Calculated properties

rSCAN predicts that an atomically thin sheet of Cr2Si2Te5S (remark: doubtful: it includes the strain energy of another functional's geometry) has an alloy formation energy referenced to the corresponding CrSiTe3 and CrSiS3 sheets of 17.52 meV atom⁻¹.